Calculated properties

Crystal & System & Method & Remark & Reaction free energy at 25 °C [kJ mol⁻¹] \\
\hline
aq. reaction producing H₂S + CdBr(OH)(H₂O)₂ from HBr + Cd(OH)(SH)(H₂O)₂ & pure water as a continuum only, non-dissociated solutes at 1 mol/L & r²SCAN-D4/SMD//B3LYP-D4 & checked against only a few measurements & -62.3 \\